PBEsol gives a free-standing 2D crystal of Mg3CuCl8 (magnesium copper chloride) a DOS within ~0.2 eV of E_F of 0.372 states/eV per atom, a DOS spin polarization near E_F of -98.14 % and a largest local magnetic moment (spin contribution) of 0.497 μ_B.

PBE gives Mn6AlGaC2 (manganese aluminum gallium carbide) (Fm-3m) (uniaxial strain ∥ [111]: +1.6%, transverse dimensions constant) (remark: doubtful) a DOS within ~0.2 eV of E_F of 0.757 states/eV per atom.

PBEsol gives Pt6GeSi2 (P-6) (+3% (0001) biaxial strain, out-of-plane dimension fixed) a DOS within ~0.2 eV of E_F of 0.206 states/eV per atom, a total energy per atom referenced to zero strain of 36.97 meV/atom and an average in-plane stress (tensile positive) of 12.37 GPa.

PBE predicts that InGaSe2 (indium gallium selenide) (P4/mmm) (+4.5% isotropic strain within the (001) plane) has a DOS within ~0.2 eV of E_F of 0.393 states/eV per atom and an average in-plane stress (tensile positive) of 2.779 GPa.